First-principles data

Task: estimate the PBEsol on r2SCAN geometries result for an Bi atom inserted into amorphous W39Si23N38 (relaxed from the largest voids, mean over sites) (remark: the same calculation in r2SCAN missed its lab check; a learned potential made the glass; an estimate, as the glass settled further at some sites; the glass settled further at some sites; single hops understate the barrier to diffusion).
Answer: insertion energy at the transition state of the easiest hop, with respect to bulk Bi 3.46 eV

Q: What does r2SCAN give for an K atom inserted into amorphous Ru72B28 (relaxed from the largest voids, mean over sites) (remark: not checked against measurements; a learned potential made the glass; other atoms move most in some hops)?
A: The insertion energy at the transition state of the easiest hop, with respect to bulk K is 6.98 eV.

Task: estimate the PBEsol on r2SCAN geometries result for an Na atom inserted into amorphous Ru70Ta30 (relaxed from the largest voids, mean over sites) (remark: not checked against measurements; a learned potential made the glass; some hops end in hardly any well; a lower path may be missing).
Answer: insertion energy at the transition state of the easiest hop, with respect to bulk Na 4.64 eV

Task: estimate the r2SCAN result for an Bi atom inserted into amorphous Ta2N (relaxed from the largest voids, mean over sites) (remark: this method missed its lab check; a learned potential made the glass; an estimate, as the glass settled further at some sites; single hops understate the barrier to diffusion).
Answer: insertion energy at the transition state of the easiest hop, with respect to bulk Bi 4.01 eV